WVZr₄N₆ [C2/m, #12]
functional: DFT (r2SCAN)
remark: not the ground state
formation energy per atom: -1.5 eV per atom

B₄PAsSb₂ [Pmm2, #25]
functional: MS1
formation energy per atom: 0.1 eV per atom

Ga₂Sb₄N₃As₃ [Pmm2, #25]
functional: revTPSS
remark: doubtful: it includes the strain energy of another functional's geometry
formation energy per atom: 0.4 eV per atom

Pb₂TeBr₂ [R3̄m, #166]
functional: rVV10
formation energy per atom: -0.9 eV per atom

Sc2Co5IrB4 [Cmmm]
functional: PET-OMat-S (machine-learned potential)
formation energy per atom: -0.6 eV per atom

ReTaS₃Se [P3m1, #156]
functional: rVV10
formation energy per atom: -0.7 eV per atom

LuTeF [R3̄m, #166]
functional: AM05
remark: doubtful: it includes the strain energy of another functional's geometry
formation energy per atom: -2.4 eV per atom

Ga₃Sb₂ [P3̄m1, #164]
functional: SCAN
formation energy per atom: 0.1 eV per atom

W₂BaK₂O₈ [R3̄m, #166]
functional: WC
formation energy per atom: -2.6 eV per atom

HfWS₄ [P6̄m2, #187]
functional: DFT (LDA)
remark: doubtful: it includes the strain energy of another functional's geometry
formation energy per atom: -1.2 eV per atom

NiZrGe [P6̄2m, #189]
functional: SCAN+rVV10
remark: doubtful: it includes the strain energy of another functional's geometry
formation energy per atom: -0.8 eV per atom

Cu3Al [Imm2]
functional: PET-OMat-S (machine-learned potential)
formation energy per atom: -0.2 eV per atom
lab value: Cu3Al (phase not stated): formation enthalpy -16.8 kcal/mol (298 K)

MgCa₂Se₃ [P3̄m1, #164]
functional: PBEsol+D3(BJ)
formation energy per atom: -1.9 eV per atom

MoHf₃C₄ [Cmmm, #65]
functional: MACE-MPA-0 (machine-learned potential)
formation energy per atom: -0.8 eV per atom

Zr6Al2GaN3 [C2/m]
functional: SevenNet-0 (machine-learned potential)
formation energy per atom: -1.1 eV per atom

W3Ta2C5 [P-6m2]
functional: DFT (r2SCAN)
formation energy per atom: -0.3 eV per atom